Simulation summary

Crystal  Symmetry  Case  Theory  Calculated maximum gap around the Fermi energy [eV]  Calculated energy separation between the highest filled and lowest empty states [eV]
Cs2Al2As2O7  C2  substitutional F impurity at the O site (FO) (site 2 of 3), sublattice concentration 1/14  PBEsol+D3  3.366  0.000
GeBiSb3Te7  P3m1  neutral interstitial Ge (Ge_i), 36-atom host supercell  DFT-LDA  0.245  0.000